According to HSE06 + Boltzmann transport with a constant relaxation time, Zr5GeSb3 (P63/mcm) (r2SCAN structure) (remark: the same calculation in r2SCAN missed its lab check on Hall coefficients for a constant mean free path) has an initial slope dρ_H/dB of the ordinary Hall resistivity for B ∥ a at 295 K (negative if electron-like) of -23.1 ×10⁻¹⁰ m³/C, a low-field ordinary Hall coefficient R_H at 295 K for B ∥ c of -11.6 ×10⁻¹⁰ m³/C and a low-field ordinary Hall constant at 295 K, averaged over field directions (positive if hole-like) of -19.3 ×10⁻¹⁰ m³/C. At the rev-vdW-DF2 level, S-substitutional I in freestanding ML 1T-SnS2 (remark: a carrier spreads over the cell; a lower bound, as the guest's own compounds aren't counted; not checked against measurements) shows a formation enthalpy of the neutral defect in the Sn-rich limit, with the I chemical potential set by solid I of 0.04 eV and a formation enthalpy of the neutral defect in the S-rich limit, with the I chemical potential set by solid I of 0.60 eV. At the ωB97M-V/SMD//B3LYP-D4 level, the aqueous cleavage of the Ga-Sb bond of GaCl2(H2O)-SbH2 (a cluster model of GaSb) by HBr (3 further explicit waters, etchant at 1 mol/L, its parts already together, a path on which the metal first binds the new group) (remark: this method missed its lab check; includes the metal's uptake of water; the metal may hold too few waters) shows an electronic energy of the first transition state relative to the separated reactants (Ga-Br forms and Ga-O breaks) of -21.0 kJ/mol, an electronic energy ΔE of intermediate 1 (bond unbroken, new ligand other than H₂O on the metal centre) with respect to the free reactants of -60.7 kJ/mol, an electronic energy of the second saddle point (H transfer) relative to the separated-reactant asymptote of 22.2 kJ/mol, an E_el(INT2) − E_el(separated reactants) with the bond intact and a new non-H2O ligand on the metal of -10.7 kJ/mol, an electronic energy of the gallium–antimony bond cleavage transition state (TS3) referenced to the infinitely separated reactants of 2.0 kJ/mol and an electronic energy of the post-reaction complex with respect to the separated reactants of -50.1 kJ/mol. According to HSE06 (partly with r2SCAN force constants) + T-matrix and Boltzmann transport, the aluminum monovacancy (V_Al) in sapphire (aluminium oxide) (charge -3, no free-carrier scattering, averaged over directions) (remark: the same calculation in r2SCAN missed its lab check on dopants that give free carriers; the defect's scattering is probably a little low; the change in the bonds probably reaches beyond the atoms calculated; a lower structure may have been missed; this charge state may not be the stable one) has a lattice heat conductivity for 1 × 10¹⁷ defects per cubic centimetre at 300 K of 37.3 W/m·K, a lattice thermal conductivity at 300 K for a defect concentration of 1 × 10¹⁸ cm⁻³ of 37.2 W/m·K, a phononic thermal conductivity at 300 K with 1 × 10¹⁹ defects per cubic centimetre of 35.9 W/m·K, a lattice thermal conductivity κ_L (300 K, 1e20 defects/cm³) of 28.3 W/m·K and a phononic thermal conductivity at 300 K with 1 × 10²¹ defects per cubic centimetre of 14.7 W/m·K.